B1 yttrium monoselenide
functional: N12
D(E) averaged from about 0.4 eV below to about 0.4 eV above EF: 0.487 states/eV per atom
frequency of the highest optical mode at Γ in the computed cell: 209.6 1/cm

Gd3Pd2Rh4In3 [Imm2]
functional: PBEsol+U
D(E) averaged from about 0.4 eV below to about 0.4 eV above EF: 0.560 states/eV per atom
spin polarisation near the Fermi level: 4.72 %
max. atomic spin moment ms: 6.921 μ_B

IrNiCuAl3 [P4mm]
functional: r2SCAN
D(E) averaged from about 0.4 eV below to about 0.4 eV above EF: 0.243 states/eV per atom
frequency of the highest optical mode at Γ in the computed cell: 413.1 1/cm

TaVIr2O8 [Immm]
functional: LDA
D(E) averaged from about 0.4 eV below to about 0.4 eV above EF: 0.480 states/eV per atom
max. atomic spin moment ms: 0.001 μ_B

Hf2ZrIr6Pt3 [C2/m], (001) plane strained biaxially by +0.75%
functional: LDA
D(E) averaged from about 0.4 eV below to about 0.4 eV above EF: 0.552 states/eV per atom

TiAlAg2 [Cmcm]
functional: HSE06
D(E) averaged from about 0.4 eV below to about 0.4 eV above EF: 0.549 states/eV per atom
frequency of the highest optical mode at Γ in the computed cell: 280.2 1/cm

L12 Ag3In
functional: LDA
D(E) averaged from about 0.4 eV below to about 0.4 eV above EF: 0.313 states/eV per atom

MgHgSe2 [P4/mmm]
functional: PBEsol
D(E) averaged from about 0.4 eV below to about 0.4 eV above EF: 0.234 states/eV per atom
frequency of the highest optical mode at Γ in the computed cell: 182.5 1/cm
ΔH_mix relative to MgSe (Fm-3m) and HgSe (Fm-3m): 31.47 meV atom⁻¹

Zr2VN3 [C2/m]
functional: AM05
D(E) averaged from about 0.4 eV below to about 0.4 eV above EF: 0.507 states/eV per atom
spin polarisation near the Fermi level: 24.47 %
max. atomic spin moment ms: 1.275 μ_B

NbWSi [Pnma], in the HfWSi lattice
functional: HISS
D(E) averaged from about 0.4 eV below to about 0.4 eV above EF: 0.476 states/eV per atom

As4Se7 [P-1]
functional: LDA
D(E) averaged from about 0.4 eV below to about 0.4 eV above EF: 0.298 states/eV per atom

Hf2TiV6Mn3 [Immm]
functional: AM05
D(E) averaged from about 0.4 eV below to about 0.4 eV above EF: 1.056 states/eV per atom

Cu3SeS [R3]
functional: AM05
D(E) averaged from about 0.4 eV below to about 0.4 eV above EF: 0.706 states/eV per atom

Ti2TaVMn [Fmm2]
functional: PBEsol
D(E) averaged from about 0.4 eV below to about 0.4 eV above EF: 1.530 states/eV per atom
spin polarisation near the Fermi level: -2.17 %
frequency of the highest optical mode at Γ in the computed cell: 297.5 1/cm
max. atomic spin moment ms: 0.137 μ_B

Fe2CoIr6 [P-31m]
functional: PBEsol
D(E) averaged from about 0.4 eV below to about 0.4 eV above EF: 1.080 states/eV per atom
spin polarisation near the Fermi level: -4.21 %
Hill-averaged shear modulus GH: 193.6 GPa
isotropic Young's modulus in the Voigt–Reuss–Hill (VRH) scheme: 481.2 GPa
frequency of the highest optical mode at Γ in the computed cell: 289.7 1/cm
max. atomic spin moment ms: 2.466 μ_B

ZrNb3S8 [P-3m1]
functional: BEEF-vdW
D(E) averaged from about 0.4 eV below to about 0.4 eV above EF: 0.526 states/eV per atom

AlB2-type ZrB2 [P6/mmm]
functional: r2SCAN
D(E) averaged from about 0.4 eV below to about 0.4 eV above EF: 0.100 states/eV per atom
directionally averaged bare plasma frequency: 4.557 eV
basal-plane Drude plasma energy ħω_p: 4.619 eV
c-axis Drude plasma frequency: 4.429 eV
mean ρ0 × λ over crystal directions: 22.73 10⁻¹⁶ Ω m²
basal-plane ρλ: 22.14 10⁻¹⁶ Ω m²

Y2La4Pd3Pt3 [I4/mmm], in the Ca2La4Pd3Pt3 lattice
functional: r2SCAN
D(E) averaged from about 0.4 eV below to about 0.4 eV above EF: 0.705 states/eV per atom

TaTi3Si8 [C222]
functional: PBEsol
D(E) averaged from about 0.4 eV below to about 0.4 eV above EF: 0.283 states/eV per atom
frequency of the highest optical mode at Γ in the computed cell: 439.1 1/cm
ΔH_mix relative to TiSi2 (Fddd) and TaSi2 (Fddd): -16.93 meV atom⁻¹

SrCaIr2Fe2Ge4 [C222]
functional: LDA
D(E) averaged from about 0.4 eV below to about 0.4 eV above EF: 0.794 states/eV per atom
spin polarisation near the Fermi level: -45.09 %
max. atomic spin moment ms: 1.092 μ_B

YZn2AlGa [F222]
functional: r2SCAN+rVV10
D(E) averaged from about 0.4 eV below to about 0.4 eV above EF: 0.230 states/eV per atom
ΔH_mix relative to YZn2Ga2 (I4/mmm) and YZn2Al2 (I4/mmm): -2.490 meV atom⁻¹

Cu2CdGeSeSTe2 [Cm]
functional: optPBE-vdW
D(E) averaged from about 0.4 eV below to about 0.4 eV above EF: 0.183 states/eV per atom

WC-type tungsten mononitride
functional: vdW-DF-cx
D(E) averaged from about 0.4 eV below to about 0.4 eV above EF: 0.534 states/eV per atom

Sn7Pb [P-43m]
functional: HSE06
D(E) averaged from about 0.4 eV below to about 0.4 eV above EF: 0.071 states/eV per atom
Hill-averaged shear modulus GH: 23.87 GPa
isotropic Young's modulus in the Voigt–Reuss–Hill (VRH) scheme: 59.95 GPa
frequency of the highest optical mode at Γ in the computed cell: 185.6 1/cm
mixing enthalpy (reference states: Sn and Pb, both in space group Fd-3m): 14.71 meV atom⁻¹
isotropic Poisson ratio (VRH): 0.256

Y3InO [Pm-3m]
functional: HSE06
D(E) averaged from about 0.4 eV below to about 0.4 eV above EF: 0.547 states/eV per atom

Mn2NiGe [P4/mmm]
functional: r2SCAN
D(E) averaged from about 0.4 eV below to about 0.4 eV above EF: 0.614 states/eV per atom
spin polarisation near the Fermi level: -18.60 %
max. atomic spin moment ms: 3.757 μ_B

CMo2 [P-3m1]
functional: PBEsol
D(E) averaged from about 0.4 eV below to about 0.4 eV above EF: 0.520 states/eV per atom
frequency of the highest optical mode at Γ in the computed cell: 676.1 1/cm

Sc4Au6CuAg [I4mm]
functional: PBEsol
D(E) averaged from about 0.4 eV below to about 0.4 eV above EF: 0.350 states/eV per atom

W2RuCuAl8 [P312]
functional: HSE06
D(E) averaged from about 0.4 eV below to about 0.4 eV above EF: 0.475 states/eV per atom

Ta6C5 [C2/m], (001) plane strained biaxially by -2%
functional: PBEsol
D(E) averaged from about 0.4 eV below to about 0.4 eV above EF: 0.311 states/eV per atom
ΔE vs. the undeformed cell: 16.26 meV atom⁻¹
mean in-plane stress (negative in compression): -11.37 GPa

V2Al2Zn [P-1]
functional: WC
D(E) averaged from about 0.4 eV below to about 0.4 eV above EF: 0.723 states/eV per atom

Pd5In [P2/m]
functional: HSE06
D(E) averaged from about 0.4 eV below to about 0.4 eV above EF: 0.554 states/eV per atom